DFT results

AlGaSTe2 (Cc) by r2SCAN -> mean Al NN distance 2.199 Å